{"formula": "scandium zirconium gallium germanide (ScZrGa2Ge2)", "sg": "No. 38", "case": "neutral Sc vacancy defect, 36-atom cell", "xc": "DFT-PBEsol", "N(E) within ~0.4 eV of E_F [states/eV per atom]": 0.434}
{"formula": "intermetallic TaCo2", "sg": "No. 166", "case": "under +1% of biaxial strain in the (111) plane", "xc": "DFT-PBE", "N(E) within ~0.4 eV of E_F [states/eV per atom]": 1.416, "spin polarization ratio near the Fermi energy [%]": -7.25, "largest on-site spin moment [Bohr magnetons]": 0.210}
{"formula": "potassium (K)", "sg": "No. 229", "xc": "DFT-PBE", "N(E) within ~0.4 eV of E_F [states/eV per atom]": 0.785}
{"formula": "divanadium hydride (V2H)", "sg": "No. 12", "case": "substitutional Bi on the vanadium site, 1 in 24", "xc": "r²SCAN+rVV10", "N(E) within ~0.4 eV of E_F [states/eV per atom]": 0.561}
{"formula": "ordered Hf0.5Zr0.5N", "sg": "No. 51", "case": "substitutional Pb on the Hf site, 25% Pb", "xc": "DFT-PBE", "N(E) within ~0.4 eV of E_F [states/eV per atom]": 0.305}
{"formula": "hafnium tantalum niobium carbide (Hf2Ta3NbC6)", "sg": "No. 6", "case": "substitutional F on the C site (site 2 of 6), 1 in 12", "xc": "DFT-PBEsol", "N(E) within ~0.4 eV of E_F [states/eV per atom]": 0.287}
{"formula": "W2B", "sg": "I4/mcm", "case": "neutral W vacancy, 24-atom cell", "xc": "DFT-PBEsol", "N(E) within ~0.4 eV of E_F [states/eV per atom]": 0.491}
{"formula": "Zr3CN2", "sg": "No. 2", "case": "substitutional B on the C site, 1 in 4", "xc": "DFT-PBEsol", "N(E) within ~0.4 eV of E_F [states/eV per atom]": 0.275}